orthorhombic Si₂CN₄ (Aea2), Ga atom occupying a C lattice site (GaC)
functional: DD-RSH-CAM
remark: this charge state isn't settled
distance between Ga and its nearest neighbor N in the 0 charge state: 1.67 Å
Ga dopant offset from the lattice site at q = 0: 0.09 Å
distance between Ga and its nearest neighbor N in the -1 charge state: 1.68 Å
Ga dopant offset from the lattice site at q = -1: 0.09 Å
distance between Ga and its nearest neighbor N in the -3 charge state: 1.78 Å
Ga dopant offset from the lattice site at q = -3: 1.12 Å